## gas-phase reaction ReBr(CO)5 → Re(CO)5 + Br
PBE0-D3(BJ) results
length of the Re-Br bond to the dissociating ligand before dissociation: 2.607 Å
sum of Wiberg-Mayer bond orders to the leaving ligand: 0.41
compliance-based force constant of the bond that breaks: 156 N/m
atoms-in-molecules (AIM) charge on the leaving ligand in the reactant: -0.55 e
electronic dissociation energy to frozen fragments: 323 kJ mol⁻¹

## gas-phase reaction ReBr5 → ReBr4 + Br
PBE0-D3(BJ) results
length of the Re-Br bond to the dissociating ligand before dissociation: 2.449 Å
sum of Wiberg-Mayer bond orders to the leaving ligand: 0.81
compliance-based force constant of the bond that breaks: 176 N/m
atoms-in-molecules (AIM) charge on the leaving ligand in the reactant: -0.40 e
electronic dissociation energy to frozen fragments: 306 kJ mol⁻¹